{"compound": "Ga5Hg", "space_group": "P-6m2", "method": "PBEsol", "calculated band-gap energy [eV]": 0.00}